Simulation summary

We ran r2SCAN+rVV10 on rescaled PBEsol geometries on the (3 3 -1) free surface of Rh (Fm-3m) (vicinal to (110), no surface reconstruction) (remark: not checked against measurements; run without spin, though a magnetic state lies lower) and found that its WF is 4.8 eV. We ran r2SCAN on the (211) surface plane of AlFe (Pm-3m) (16.2 Å slab, relaxed in the 1×1 cell, a cut that shares one atomic plane's atoms between the two sides, with Al outermost on one side and Fe on the other) (remark: a lower, probably false magnetic state was set aside) and found that its WF (on the side cut with Al outermost) is 3.9 eV and its WF (on the side cut with Fe outermost) is 4.4 eV.